First-principles data

We ran PBEsol (partly with r²SCAN force constants) + T-matrix and Boltzmann transport on $\mathrm{Sc_{C}}$ in zincblende SiC (charge +3, Sc relaxed off the site, like an interstitial beside a vacancy, no free-carrier scattering) (remark: the same calculation in r2SCAN missed its lab check on dopants that give free carriers; the defect's scattering is probably a little low; from a small supercell, whose images affect the defect strongly) and found that its lattice thermal conductivity κ$_L$ (300 K, 1e17 defects/cm³) is 480 W/(m·K), its lattice thermal conductivity (LTC) with 1 × 10^18 defects/cm^3 at room temperature is 459 W/(m·K), its κ$_{lat}$(300 K) at a defect concentration of 1×10¹⁹ cm⁻³ is 345 W/(m·K) and its lattice contribution to the thermal conductivity at room temperature with 1 × 10²⁰ defects per cm³ is 146 W/(m·K).